Computed values

Crystal; Symmetry; Case; Theory; Remark; Result
nickel bismuthide (NiBi); P63/mmc, #194; lattice parameters set to NiSb values; TPSS; -; "density of states within about 0.2 eV of the Fermi energy 0.519 states/eV per atom; ⟨v_F⟩ 7.076 10⁵ m/s; largest single-site spin moment (m_max) 0.000 μB"
potassium tetrafluoropalladate(II) (K2PdF4); I4/mmm, #139; -; PBEsol; -; density of states within about 0.2 eV of the Fermi energy 0.221 states/eV per atom
ReSeTe; R3m, #160; -; LDA; -; "density of states within about 0.2 eV of the Fermi energy 0.771 states/eV per atom; ⟨v_F⟩ 3.240 10⁵ m/s"
AgAl3; Pm-3m, #221; -; PBE; -; "density of states within about 0.2 eV of the Fermi energy 0.348 states/eV per atom; ⟨v_F⟩ 12.94 10⁵ m/s; energy per atom referenced to the P-1 structure 48.12 meV/atom"
AlTiGeN; P-6m2; -3% biaxial strain in the (0001) plane, other dimensions held; rev-vdW-DF2; doubtful: the k-mesh, or the interpolation on it, may be too coarse; density of states within about 0.2 eV of the Fermi energy 0.327 states/eV per atom
GeHfCSn; R3m, #160; -; LDA; -; "density of states within about 0.2 eV of the Fermi energy 0.377 states/eV per atom; ⟨v_F⟩ 7.363 10⁵ m/s"
InBe4Au3; R3, #146; -; PBEsol; -; density of states within about 0.2 eV of the Fermi energy 0.228 states/eV per atom
L21 Co2CrSi; -; -; PBE; -; "density of states within about 0.2 eV of the Fermi energy 0.546 states/eV per atom; ⟨v_F⟩ 1.970 10⁵ m/s; spin polarization near the Fermi level 99.67 %; largest single-site spin moment (m_max) 2.057 μB"
AuCuSn2; P-3m1, #164; uniaxially strained by +3% along [1-100]; PBEsol; -; "density of states within about 0.2 eV of the Fermi energy 0.323 states/eV per atom; energy relative to the unstrained structure 2.509 meV/atom; longitudinal stress in uniaxial tension (+) or compression (−) 1.597 GPa"
Gd2TiN3; Immm, #71; (100) biaxial strain, ε = -1%; PBEsol; -; "density of states within about 0.2 eV of the Fermi energy 0.287 states/eV per atom; spin polarization near the Fermi level -28.23 %; largest single-site spin moment (m_max) 6.750 μB; energy relative to the unstrained structure 3.343 meV/atom; mean in-plane stress (negative in compression) -4.075 GPa"
La2Y2Si3; P-6m2; -; PBE; -; density of states within about 0.2 eV of the Fermi energy 1.070 states/eV per atom
ZrAu2; I4/mmm, #139; -; r2SCAN; -; "density of states within about 0.2 eV of the Fermi energy 0.522 states/eV per atom; ⟨v_F⟩ 2.546 10⁵ m/s"